Calculated properties

YPt<sub>7</sub>Sn<sub>2</sub>P<sub>2</sub> in I4/mmm by r2SCAN → density of states at the Fermi energy 0.30 per eV per atom
CuPt2Se4 in P2/m by r2SCAN → density of states at the Fermi energy 0.024 per eV per atom